Simulation summary

r2SCAN+rVV10 gives CuTaWO7 (space group P-1) a calculated smallest direct gap of 0.19 eV.

r2SCAN meta-GGA gives WZr2N4 (space group P-3c1, #165) a calculated smallest direct gap of 0.35 eV.

r2SCANh predicts that BeAgLiSiS4 (space group Pc, #7) has a calculated smallest direct gap of 4.31 eV, a calculated SOC-corrected band gap of 4.11 eV, a crystallographic density D_x of 3.13 g/cm3 and an energy relative to competing phases of 5 meV per atom.

r2SCAN+rVV10 predicts that La2SbO5 (space group Pnma, #62) has a calculated smallest direct gap of 3.92 eV.

HSE06 hybrid DFT gives ordered Mg0.5Cd0.5GeP2 (space group Pc, #7) a calculated smallest direct gap of 2.24 eV, a crystallographic density D_x of 3.78 g/cm3 and an energy relative to competing phases of 2 meV per atom.

HSE06 hybrid DFT predicts that RuBaF5 (space group P212121, #19) has a calculated smallest direct gap of 2.72 eV.

HSE06 hybrid DFT gives Fe2Zn3GeS8 (space group P-421c, #114) a calculated smallest direct gap of 2.35 eV.

r2SCAN+U predicts that ZrCr2NiO6 (space group Pc, #7) has a calculated smallest direct gap of 2.73 eV.